Simulation summary

Formula & Symmetry & Case & Theory & Remark & Result \\
\hline
Zn3S2Se & I-4m2 & - & DD-r2SCANH & - & calculated widest gap near the Fermi level 3.351 eV; calculated gap between filled and empty levels 3.351 eV \\
Mg5Pt2 & P-1 & neutral V_Mg (next to 4 Mg and 4 Pt), 28-atom cell & r2SCAN & - & mean outward shift of the defect site's first shell of neighbours -0.132 Å; largest shift of a host atom 0.533 Å \\
Bi2Sb4Se3Te6 & P1 & As_Se (next to 1 Bi and 5 Sb), 1 in 6 & PET-MAD-S 1.6+D3(BJ) (machine-learned potential) & - & substitution energy 0.97 eV \\
ordered In0.75Ga0.25Te0.125Se0.875 & - & 2D sheet & MS1 & doubtful & ionization potential 5.89 eV \\
NbO4V & C2/m & (001) facet, 18.7 Å film & PBEsol & - & density of states within about 0.2 eV of the Fermi level 0.569 states/eV per atom; spin polarisation near the Fermi level 94.17 %; largest spin moment on one atom 1.435 μB \\
Ru2Ir3Co2 & C2/m & (100) surface, 8.7 Å film & r2SCAN & - & surface energy 2.53 J/m² \\
FrAt & Pm-3m & (110) surface, 13.2 Å film & HSE06 & - & ionization potential 5.30 eV \\
NbS3SeW & Pm & 2D sheet, 1 layer & HSE06+D3(BJ) & - & density of states within about 0.2 eV of the Fermi level 0.308 states/eV per atom \\